DFT results

Q: What does ωB97M-V//ωB97X-D3(BJ) give for the gas-phase dissociation In(NH3)⁻ (in loosely held pieces) → In⁻ + NH3 (remark: not checked against measurements; an atom's spin-orbit lowering may be too small)?
A: The dissociation energy at 0 K is 0.13 eV.

Q: What does r2SCAN with a full core hole give for an O atom (of a hydroxyl; neighbours In at 2.17 Å (which has 6 O), In at 2.25 Å (6 O), In at 2.29 Å (6 O); H at 0.967 Å; 0.97 Å from the defect) at interstitial H (charge +1; as a hydroxyl; nearest metals In at 2.7 Å, In at 2.7 Å, In at 2.8 Å, In at 3.2 Å and Ga at 3.4 Å) in amorphous mixed oxide of indium, gallium and zinc in the atomic proportions 2:1:1 (remark: such values missed their lab check; a learned potential made the glass)?
A: The shift of the onset of the O K-edge absorption (relative to the same atom without the defect) is 2.23 eV and the shift of the centroid of the O K-edge absorption (relative to the same atom without the defect) is 1.19 eV.

Task: estimate the PBEsol with a finer k-mesh on r2SCAN+rVV10 geometries result for t-BaTiO3(001) (space group P4mm) between Co-terminated CoAl(001) electrodes in short circuit (16 cation planes thick, ending in TiO2 below and BaO above, CsCl-type CoAl strained to fit the film, abrupt single-domain model, at the top electrode) (remark: the same calculation in r2SCAN+rVV10 missed its lab check; carriers spilled into the film in r2SCAN+rVV10, so barriers and fields reflect a pinned band edge, not the interface; sensitive to spin; includes any change in the interface's bonding).
Answer: change in the electron barrier on polarization switching (pointing away from the electrode minus toward it) 0.53 eV

Task: estimate the transition-state theory on rev-vdW-DF2//r2SCAN+rVV10 result for the reaction OH* + AcOH → OAc* + H2O (AcOH = acetic acid) on Cu2O(100) with 5.6 bridging OH per nm² (a model of copper's native oxide) (1.43 nm² cell, gas at 10 Pa) (remark: this method missed its lab check on sticking probabilities).
Answer: log10 of the net rate per site in s⁻¹, ignoring competing reactions (150 °C) 2.8, log10 of the net rate per site in s⁻¹, ignoring competing reactions (250 °C) 2.2, log10 of the net rate per site in s⁻¹, ignoring competing reactions (350 °C) 1.7 and log10 of the net rate per site in s⁻¹, ignoring competing reactions (450 °C) 1.5

Task: estimate the r2SCAN+rVV10 result for the band of the Al-N stretch of NH2 bonded to Al and Hf (one mode per cell) at the reacting site after the step N-H* + Hf(NEtMe)4 → N-Hf(NEtMe)3* + HNEtMe on AlN(10-10), with one NH2 on each top Al and one H on each top N (0.9 nm² cell) (remark: the product may have lower forms).
Answer: mean length of the stretching bonds 1.877 Å

Q: What does r2SCAN+rVV10 give for a surface Ta atom (bonded to 5 N, and to Xe of the adsorbate; 0.7 Å below the adsorbate-free surface's top heavy atom) beside reacted XeF2 (split into Xe (on Ta) and 2 × F (on Ta)) on bare, distorted (100) surface of cubic TaN (adsorbed at an areal density of 0.65/nm²) (remark: the thin slab distorts; the surface is metastable, as it has a lower form; other products may be lower)?
A: The shortest bond length Ta-N is 2.15 Å, the longest bond length Ta-N is 2.32 Å and the bond length Ta-Xe (to the adsorbate) is 3.16 Å.

Q: What does r2SCAN give for a Zn atom (neighbours O at 1.95, 2.00, 2.04 and 2.10 Å; nearest metal Zn at 2.79 Å; 2.59 Å from the defect) at interstitial H (charge +1; as a hydroxyl; nearest metals Zn at 2.4 Å, Zn at 2.6 Å, Zn at 2.6 Å, Zn at 2.6 Å and Zn at 2.7 Å) in amorphous indium-zinc oxide (1:2 In:Zn) (remark: such values missed their lab check; a learned potential made the glass; the structure isn't a minimum in HSE06; the sign means little, as η is near 1)?
A: The quadrupole coupling C_Q of ⁶⁷Zn is 18.4 MHz and the field-gradient asymmetry η is 0.94.

Q: What does transition-state theory on HSE06-D3(BJ)//r2SCAN+rVV10 give for the reaction Ge2H6 → GeH3* + GeH3* (opening one of the surface's Si-O bonds) on dried a-SiO2 with strained, exposed Si sites and 1.4 free OH/nm² (1.45 nm² surface unit cell, gas-phase pressure of 10 Pa) (remark: r2SCAN+rVV10 missed its lab check on sticking probabilities; one patch of a glass that a learned potential made; the product can fall back, so it assumes a further step that takes 1 s; the slab has a lower form; with estimated vibrations)?
A: The log10 of the net rate per site in s⁻¹, ignoring competing reactions (150 °C) is -10.2, the log10 of the net rate per site in s⁻¹, ignoring competing reactions (250 °C) is -8.5, the log10 of the net rate per site in s⁻¹, ignoring competing reactions (350 °C) is -8.5 and the log10 of the net rate per site in s⁻¹, ignoring competing reactions (450 °C) is -9.0.

Q: What does r2SCAN+rVV10 on rescaled r2SCAN geometries give for N trapped at a vacancy of Rh in rhodium silicide [Pnma, #62] (N coordinated by 3 Si and 1 Rh, vacancy formation energy included, N from NH3 releasing H2, removed Rh referenced to elemental Rh) (remark: not checked against measurements)?
A: The solution energy (without zero-point energy) is 3.77 eV and the solution energy (with zero-point energy from r2SCAN) is 3.36 eV.

Task: estimate the rev-vdW-DF2 result for adsorbed MoBr3 on Mo(321) (remark: some starts fell apart, so it may be short-lived).
Answer: shortest bond from adsorbate Mo to surface Mo 2.32 Å, shortest bond from adsorbate Br to surface Mo 2.62 Å and longest Mo-Br bond length within the adsorbate 2.79 Å

Task: estimate the HSE06 on r2SCAN geometries result for a Zn atom (bonded to 4 O; 2.26 Å from the defect) at interstitial H (charge -1; as a hydroxyl; nearest metals Zn at 2.3 Å, Zn at 2.6 Å, Zn at 2.6 Å, In at 2.7 Å and Ga at 3.0 Å) in amorphous mixed oxide of indium, gallium and zinc in the atomic proportions 5:1:3 (remark: such values missed their lab check; a learned potential made the glass; it may ionize in a larger cell; metals trap two of the electrons, and in HSE06 such forms are almost never as stable as charge +1).
Answer: quadrupole coupling C_Q of ⁶⁷Zn -28.7 MHz

Q: What does harmonic transition-state theory on r2SCAN+rVV10//rev-vdW-DF2 give for SiICH3* → CH3* + SiI* on Si-terminated C54-TiSi2(111) (remark: the same calculation in rev-vdW-DF2 missed its lab check on barriers)?
A: The log10 of the forward rate constant in s⁻¹ (200 °C) is -1.5, the log10 of the forward rate constant in s⁻¹ (300 °C) is 1.1, the log10 of the forward rate constant in s⁻¹ (400 °C) is 2.9 and the log10 of the backward rate constant in s⁻¹ (300 °C, per site at unit coverages) is 4.9.